Computed values

compound & symmetry & case & theory & remark & result \\
\hline
Rh3Pb2S2 & R-3m & - & SevenNet-0 (machine-learned potential) & - & atomic volume 20 Å³ per atom \\
tetragonal O2 Sn1 Zn1 & P4mm & - & r2SCAN+rVV10 & - & heat of formation -1.3 eV atom⁻¹ \\
monoclinic Ge1 N2 O1 Si1 & Cm & +3% strain along [010], no Poisson relaxation & PBE & - & electron effective mass m* 0.44 m₀ \\
orthorhombic Cd1 In2 Te4 & Ama2 & - & PET-MAD-S 1.6 (machine-learned potential) & - & heat of formation -0.5 eV atom⁻¹ \\
monoclinic Pd1 Pt3 Si8 Ti4 & Pm & - & PET-OMat-S (machine-learned potential) & - & heat of formation -0.5 eV atom⁻¹ \\
calcite-type LuBO$_3$ & - & (0001)-plane biaxial strain: +1% & r2SCAN+D3(BJ) & - & electron effective mass m* 0.45 m₀ \\
trigonal Al2 B4 N5 P1 & P3m1 & at a pressure of 6 GPa & r2SCAN+D3(BJ) & - & ΔV/V -14.10 % \\
cubic In3 Lu1 & Pm$\bar{3}$m & (001)-plane biaxial strain: -1.2% & PBE+D3 & doubtful & average electron speed at the Fermi level 7.381 10⁵ m/s \\
PCl3 & P63 & - & rev-vdW-DF2 & - & Voigt–Reuss–Hill shear modulus 3.81 GPa; VRH-averaged elastic modulus E 9.75 GPa; elastic constant C$_{11}$ 12.23 GPa; elastic constant C$_{12}$ 4.01 GPa; elastic constant C$_{13}$ 6.16 GPa \\
Ru2CoNiSi8 & Cm & +2% uniaxial strain along [010], other dimensions held & PBE & - & average DOS within approximately ±0.4 eV of the Fermi level 0.328 states/eV per atom \\
monoclinic Ge5 Si9 & C2 & (001) plane strained biaxially by +1.6%, remaining dimensions unchanged & MACE-MPA-0 (machine-learned potential) & - & strain energy 6.021 meV/atom; half-trace of the in-plane stress tensor (compression negative) 2.724 GPa \\
AlSe & - & sheet, +1.5% uniaxial strain along a shortest lattice vector & PBEsol+D3(BJ) & - & electron effective mass m* 0.32 m₀ \\